Within HISS, Li on Hf's site in monoclinic HfO2 (P21/c) (net spin 1 μB at charge -2 and 0 μB at charge -3) (remark: one charge is never the lowest (negative U); such barriers missed their lab check, and real ones can be far lower) is found to have a classical barrier for electron capture at charge state -2 (configuration-coordinate diagram) of 1.55 eV and an activation barrier for capture of an electron at charge -2, Marcus model of 1.37 eV.
Within DD-r2SCAN, interstitial N in β-Si3N4 (P63/m) (net spin 0 μB at charge -1 and 1 μB at charge -2, in a metastable form at charge -1) (remark: one charge is never the lowest (negative U); from an extrapolated curve; such barriers missed their lab check, and real ones can be far lower) is found to have a classical barrier for electron capture at charge state -1 (configuration-coordinate diagram) of 0.24 eV, an activation barrier for capture of an electron at charge -1, Marcus model of 0.10 eV and a Marcus activation energy for hole capture by the defect in charge state -2 of 0.13 eV.
Within HISS, the $\mathrm{Ga_{Al}}$ defect in α-aluminum(III) oxide (No. 167) (net spin moment: 0 μB for charge 0, 1 μB for charge -1) (remark: one charge is never the lowest (negative U); from an extrapolated curve; such barriers missed their lab check, and real ones can be far lower) is found to have a classical barrier for electron capture at charge state 0 (configuration-coordinate diagram) of 0.22 eV and an activation barrier for capture of an electron at charge 0, Marcus model of 0.22 eV.
Tc on Ga's site in InGaZnO4 (P2/m) (with its cations ordered, net spin 1 μB at charge +3 and 2 μB at charge +2) was studied in HSE06 (remark: such barriers missed their lab check, and real ones can be far lower), where its classical barrier for electron capture at charge state +3 (configuration-coordinate diagram) equals 0.67 eV, its activation barrier for capture of an electron at charge +3, Marcus model equals 0.79 eV, its classical barrier to hole trapping by the defect in charge state +2, from configuration-coordinate curves equals 0.08 eV and its Marcus activation energy for hole capture by the defect in charge state +2 equals 0.09 eV.
Bi on Si's site next to Zn on Si's site in diamond cubic Si (Fd-3m) (net spin 1 μB at charge 0 and 0 μB at charge -1) was studied in HISS (remark: the carrier changes its orbital on the way; from an extrapolated curve; such barriers missed their lab check, and real ones can be far lower), where its classical barrier for electron capture at charge state 0 (configuration-coordinate diagram) equals 0.74 eV.
Within r2SCAN, Rh on Ga's site in wurtzite GaN (P63mc) (net spin 1 μB at charge +1 and 2 μB at charge 0) (remark: from an extrapolated curve; such barriers missed their lab check, and real ones can be far lower) is found to have a classical barrier for electron capture at charge state +1 (configuration-coordinate diagram) of 0.25 eV and a classical barrier to hole trapping by the defect in charge state 0, from configuration-coordinate curves of 0.18 eV.
Within DD-r2SCAN, the $\mathrm{Cr_{In}}$ defect in cubic diindium trioxide (In site surrounded by 6 O atoms averaging 2.19 Å away, m$_{tot}$(q = +2) = 1 μB, m$_{tot}$(q = +1) = 2 μB) (remark: the host also self-traps holes; from an extrapolated curve; such barriers missed their lab check, and real ones can be far lower) is found to have a classical barrier to hole trapping by the defect in charge state +1, from configuration-coordinate curves of 0.03 eV and a Marcus activation energy for hole capture by the defect in charge state +1 of 0.04 eV.
Within DD-r2SCAN, the $\mathrm{Se_{O}}$ defect in α-quartz silicon(IV) oxide (No. 154) (total spin moment of 2 μB in the +2 charge state and 1 μB in the +1 charge state, with a metastable structure in the +1 charge state) (remark: the spin is unsure; such barriers missed their lab check, and real ones can be far lower) is found to have a classical barrier to hole trapping by the defect in charge state +1, from configuration-coordinate curves of 1.28 eV and a Marcus activation energy for hole capture by the defect in charge state +1 of 1.04 eV.
Within HISS, interstitial Rh in 4H-SiC (P63mc) (net spin 1 μB at charge 0 and 0 μB at charge -1) (remark: the carrier changes its orbital on the way; from an extrapolated curve; such barriers missed their lab check, and real ones can be far lower) is found to have a classical barrier to hole trapping by the defect in charge state -1, from configuration-coordinate curves of 1.19 eV.
Within HSE06, the $\mathrm{Mg_{Hf}}$ defect in hafnium zirconate (No. 7) (net spin moment: 0 μB for charge 0, 1 μB for charge -1) (remark: the same atoms are lower as another defect; one charge is never the lowest (negative U); one vibration describes it poorly; from an extrapolated curve; such barriers missed their lab check, and real ones can be far lower) is found to have a classical barrier for electron capture at charge state 0 (configuration-coordinate diagram) of 0.02 eV and an activation barrier for capture of an electron at charge 0, Marcus model of 0.00 eV.
Li on Zr's site in monoclinic ZrO2 (P21/c) (net spin 1 μB at charge -2 and 0 μB at charge -3) was studied in HSE06 (remark: one charge is never the lowest (negative U); the host also self-traps holes; from an extrapolated curve; such barriers missed their lab check, and real ones can be far lower), where its classical barrier to hole trapping by the defect in charge state -3, from configuration-coordinate curves equals 0.00 eV and its Marcus activation energy for hole capture by the defect in charge state -3 equals 0.00 eV.
The $\mathrm{Zr_{Al}}$ defect in wurtzite aluminium nitride (net spin moment: 0 μB for charge +1, 1 μB for charge 0) was studied in DD-r2SCAN (remark: the carrier changes its orbital on the way; from an extrapolated curve; such barriers missed their lab check, and real ones can be far lower), where its classical barrier for electron capture at charge state +1 (configuration-coordinate diagram) equals 0.17 eV.
A vacancy of O next to a vacancy of O in beta-Ga2O3 (C2/m) (on the O site with 3 Ga neighbours at a mean 1.91 Å and the O site with 4 Ga neighbours at a mean 2.01 Å, net spin 1 μB at charge +3 and 0 μB at charge +2, in a metastable form at charge +2) was studied in r2SCAN (remark: one charge is never the lowest (negative U); the pair isn't bound at some charges; such barriers missed their lab check, and real ones can be far lower), where its classical barrier for electron capture at charge state +3 (configuration-coordinate diagram) equals 0.36 eV and its activation barrier for capture of an electron at charge +3, Marcus model equals 0.19 eV.
Within HISS, the $\mathrm{Ti_{Ga}}$ defect in zinc-blende gallium monoarsenide (net spin moment: 0 μB for charge +1, 1 μB for charge 0) (remark: such barriers missed their lab check, and real ones can be far lower) is found to have a classical barrier to hole trapping by the defect in charge state 0, from configuration-coordinate curves of 0.01 eV and a Marcus activation energy for hole capture by the defect in charge state 0 of 0.01 eV.
Within r2SCAN, O on Ge's site in diamond-cubic Ge (Fd-3m) (net spin 1 μB at charge -1 and 0 μB at charge -2) (remark: it has rearranged away from the named sites; from an extrapolated curve; such barriers missed their lab check, and real ones can be far lower) is found to have a classical barrier to hole trapping by the defect in charge state -2, from configuration-coordinate curves of 0.27 eV.